First-principles data

cesium potassium rhodium hydride (Cs₂KRhH₆) (Fm-3m) / DFT-r2SCAN / average volume per atom: 17 Å^3/atom
silver cadmium indium sulfide (AgCd₂InS₄) (I-42m) / r²SCAN+rVV10 / stiffness coefficient c11: 73.8 GPa / stiffness coefficient c12: 57.7 GPa / stiffness coefficient c13: 57.2 GPa / stiffness coefficient c33: 71.9 GPa / stiffness coefficient c44: 22.1 GPa / stiffness coefficient c66: 23.2 GPa
strontium tin sulfide (Sr₂SnS₄) (Cmmm) / r²SCAN+rVV10 / bulk modulus B: 44 GPa
barium thallium indium arsenide (BaTlInAs₂) (C2/m) / r²SCAN+rVV10 shifted to the HSE06 gap / refractive index in the long-wavelength limit: 3.64 / electronic dielectric constant: 13.2 / index of refraction at 589 nm: 4.14 / birefringence in the long-wavelength limit: 0.042 / birefringence value (Δn) at λ = 589 nm: 0.417 / threshold energy for direct absorption of 1 per micrometer: 1.01 eV
Zr₃PSe₃ (P2₁/m) / DFT-r2SCAN / DOS(E_F): 0.36 per eV per atom
Ba-Sr-Pd-Au compound BaSrPdAu (F-43m) / DFT-r2SCAN / formation energy: -0.6 eV atom⁻¹
Sc3NiIr2Al3 (P-62m) / DFT-r2SCAN / volume-normalized absorption cross section of a small nanosphere in water (400–700 nm): 14 μm²/μm³ / volume-normalized absorption cross section of a small nanosphere in water (700–1350 nm): 5.2 μm²/μm³
Ca4IrZn (C2/c) / DFT-r2SCAN / average volume per atom: 29 Å^3/atom
lithium hafnium ruthenium oxide (Li₄HfRuO₆) (C2) / r²SCAN shifted to the HSE06 gap / index of refraction at 589 nm almost perpendicular to the ab-plane: 2.06 / 589 nm refractive index along an indicatrix axis inclined at 7° to a: 2.25 / n (E ∥ b, λ = 589 nm): 2.56
Ca-Pd-Au compound Ca₂Pd₅Au₅ (Pmmm) / DFT-r2SCAN / average Bader volume per Ca atom: 14.2 Å3 / average Bader volume per Pd atom: 19.3 Å3 / average Bader volume per Au atom: 21.2 Å3
Pr-Os compound PrOs₂ (Fd-3m) / DFT-r2SCAN / wavelength of the dip in reflectivity: 520 nm / reflectance at the dip: 64 %
Be2FeF6 (C2/c) / r²SCAN+U / d_NN(Be–F): 1.52 angstrom / d_NN(Fe–F): 2.00 angstrom
potassium silver magnesium fluoride (KAg₃Mg₄F₁₂) (Im-3) / DFT-r2SCAN / splitting of the top two valence bands: 0.00 eV
TlNpTiO6 (P312) / r²SCAN + spin-orbit coupling / energy separation of the spin-split valence bands: 430 meV / conduction-electron spin splitting: 74 meV
Sr-hardystonite (Sr₂ZnSi₂O₇) / DFT-r2SCAN / calculated band gap: 4.6 eV
yttrium gold silicide (Y₂AuSi₂) (P4/mbm) / DFT-r2SCAN / DOS(E_F): 0.46 per eV per atom